Computed values

compound & space group & case & functional & remark & enthalpy of formation [eV/atom] & measured \\
\hline
Al$_{2}$GaNP$_{2}$ & Cm & - & PBEsol+D3 & doubtful: it includes the strain energy of another functional's geometry & -0.7 & - \\
Ag$_{2}$BaS$_{2}$ & P$\bar{3}$m1 & - & DFT-LDA & doubtful: it includes the strain energy of another functional's geometry & -1.0 & - \\
AgIrW$_{2}$ & Pmm2 & - & GGA-PBE & doubtful: it includes the strain energy of another functional's geometry & 0.3 & - \\
AlRu$_{2}$Si & P4/mmm & superlattice with a 1 + 1 repeat & r²SCAN & - & -0.8 & - \\
IrNi & P$\bar{3}$m1 & - & PET-OMat-S (machine-learned potential) & - & 0.1 & - \\
ordered Hf$_{0.25}$Zr$_{0.25}$Ti$_{0.5}$N & I$\bar{4}$m2 & - & r²SCAN & - & -1.9 & - \\
AuCu$_{3}$Sc$_{4}$ & Im$\bar{3}$m & - & rSCAN & doubtful: it includes the strain energy of another functional's geometry & -0.4 & - \\
B$_{2}$CLi$_{2}$Y & I4/mmm & - & PET-OMat-S (machine-learned potential) & - & -0.2 & - \\
K$_{4}$P$_{2}$Zn & R$\bar{3}$m & - & r²SCAN & doubtful: it includes the strain energy of another functional's geometry & -0.5 & - \\
C$_{3}$V$_{2}$Zr & I4/mmm & - & PET-OMat-S (machine-learned potential) & - & -0.5 & - \\
B1 TeZn & - & - & GGA-PBEsol & - & -0.2 & TeZn (F-43m): formation enthalpy = -117.57 kJ/mol \\
N$_{3}$Ta$_{2}$W & P$\bar{6}$m2 & - & r²SCAN & - & -0.9 & - \\
N$_{3}$TiVZr & I4mm & - & PET-OMAD-S (machine-learned potential) & - & -1.6 & - \\
ordered Cd$_{0.5}$Hg$_{0.5}$S & P3m1 & - & DFT-LDA & - & -0.5 & - \\
HfNbTiN3 & I4mm & - & vdW-DF-cx & doubtful: it includes the strain energy of another functional's geometry & -1.9 & - \\
OsP$_{2}$ & Immm & - & GGA-PBEsol & - & -0.2 & OsP2 (Pnnm): formation enthalpy = -33 kcal/mol (298 K) \\